First-principles data

formula	symmetry	case	functional	remark	result
C40 TaSi2(0001) / 4 atomic planes of hcp Ru(0001) / C40 TaSi2(0001) junction	-	bottom-to-top order, commensurate at 1:3:1 surface unit cells, ≤1.3% strain, close-packed directions aligned	GGA-PBEsol	the same calculation in r2SCAN missed its lab check; an idealized interface; a layer is distorted or partly rebuilt; a lower structure may exist	work of adhesion (between the lower TaSi2 and the Ru) 5.40 J/m²
a-InGaZnO (In:Ga:Zn = 1:2:1)	-	Ga atom (bonded to 5 O; 2.77 Å from the defect) (the higher in coupling of 2 such) at interstitial H (charge +1; as a hydroxyl; nearest metals Ga at 2.3 Å, In at 2.6 Å, Ga at 2.8 Å, Ga at 2.8 Å and Ga at 2.9 Å)	LAK on r²SCAN geometries	such values missed their lab check; a learned potential made the glass	⁷¹Ga C_Q -20.3 MHz
Cu(100) with no preadsorbed species	-	band of the rock of CH3 bonded to Si (the lower in wavenumber of 2 such; 3 modes per cell) at the reacting site after the step SiMe3(NMe2) → SiMe3* + NMe2*, cell area 1.0 nm²	rev-vdW-DF2	not checked against measurements; the product may have lower forms	per-cell infrared absorption intensity for light polarized normal to the surface 0.4 km/mol
reaction SiH₂Cl₂* → SiHCl₂* + H* on Co/Si-terminated CoSi(100) precovered with 1.9 (EtCp) per nm²	-	surface cell area 1.56 nm²	RPBE//rev-vdW-DF2	-	reverse barrier height, Eb,rev, from products at infinite separation on the surface 0.34 eV; transition-state energy referenced to the vapour-phase reactant -0.23 eV
CoSi₂	Fm3̄m, No. 225	fluorite structure, (110)[001] shear, other stress components relaxed	r²SCAN	-	minimum phonon frequency over q-points commensurate with a small supercell at a shear strain of 10.5% (excluding acoustic modes at Γ, imaginary given as negative) 0.78 THz
GaN	-	Zn dopant on a Ga site adjacent to a Cd dopant on a Ga site (Zn_{Ga}–Cd_{Ga}), net magnetization 2 μB (q = 0), 1 μB (q = -1)	HSE06 + one-dimensional multiphonon theory	from an extrapolated curve; near or past the s-wave limit, so it only shows fast capture; such values missed their lab check badly, and real capture can be far faster	direct MPE hole capture cross section at room temperature (initial charge -1) 1.8e-13 cm²; direct MPE hole capture cross section at 150 K (initial charge -1) 3.5e-13 cm²; direct MPE hole capture cross section at 450 K (initial charge -1) 1.1e-13 cm²; Cp (300 K, direct multiphonon capture, defect charge q = -1 before capture) 1.8e-06 cm³/s; Ea(σp) near 300 K, q = -1 before capture -0.03 eV
cleavage of the Sn–O bond by HF in water for the Sn(OH)-OSnOH cluster model of SnO	-	3 extra explicit H2O, [etchant] = 1 M, incoming ligand coordinates to the metal first	r²SCAN-D4/SMD//B3LYP-D4	this method missed its lab check; the change with temperature is unreliable; rough, as its top isn't a saddle; the metal has fewer neighbors than in many solids, so may react far more easily than its film; the metal may hold too few waters; ωB97M-V's barriers on metals are below measured ones; forms with a further bridge, which can be much lower, were left out	log10(k_Eyring/s⁻¹) per bond at 80 °C with 1 mol/L etchant 7.9
H loss from adsorbed Si₃H₈ to give SiH₃SiHSiH₃* and H* on the Ni/Si termination of NiSi(111) after preadsorption of 2.6 PF₃/nm²	-	surface cell area 1.16 nm²	RPBE//rev-vdW-DF2	not checked against measurements; an adsorbed state may be short-lived	energy change of the surface reaction, each species adsorbed on its own -1.02 eV
the third transition state in the aqueous cleavage of the Si-O bond of SiF3-OSi(OH)3 (a cluster model of SiO2) by acid hydrolysis with H3O⁺	-	4 further explicit waters, etchant at 1 mol/L, associative path; at this point: H transfer	B3LYP-D4/C-PCM	-	Si–O distance to the leaving group 1.835 Å; modulus of the imaginary frequency ωi 420 1/cm
Nb on W's site beside P on S's site in free-standing monolayer 2H-WS2	-	-	HSE	-	most stable charge state for EF at midgap -1 e; highest stable charge state 0.00 e; lower end of the range of stable charges -2 e
gas-phase MoOCl₃···Al(C₂H₅)₃ adduct formed prior to ligand exchange to MoO(C₂H₅)Cl₂ and Al(C₂H₅)₂Cl	-	calculated as a doublet	ωB97X-D3(BJ)	-	integrated spin density on the atoms of reactant 1 1.00
clean (100) surface of germanium with p(2×2) ordering of buckled dimers	-	Mg atom (in C5H5Mg; bonded to 5 C, and to 2 Ge of the surface) of the adsorbed product of the step MgCp2 → Mg(C5H5)* + C5H5*, at a coverage of 0.78/nm²	r²SCAN+rVV10	the product may have lower forms	minimum bond distance r_min(Mg–C) 2.33 Å; longest Mg–C bond 2.34 Å; shortest Mg–Ge bond length to the surface 2.73 Å; Mg-Ge bond length to surface (max) 2.75 Å; height above the topmost non-hydrogen atom of the adsorbate-free surface 1.5 Å